Simulation summary

Within r²SCAN+rVV10, ordered WSe₀.₂₅Te₁.₇₅ (Cm) (-1.6% [001] uniaxial strain) is found to have a lowest optical phonon at the zone centre (negative if imaginary) of 21.18 cm⁻¹.

ScAl4N5 (I4/m) was studied in r²SCAN, where its lowest optical phonon at the zone centre (negative if imaginary) equals 288.4 cm⁻¹.

Within PET-OMAD-S (machine-learned potential), W₂TaB₆ (R3̄m) (-1% [112̄0] uniaxial strain) is found to have a lowest optical phonon at the zone centre (negative if imaginary) of 88.69 cm⁻¹.

Within rVV10+SOC, fluorite-type platinum dialuminide (Fm3̄m) (-1.2% [111] uniaxial strain) is found to have a lowest optical phonon at the zone centre (negative if imaginary) of 226.3 cm⁻¹.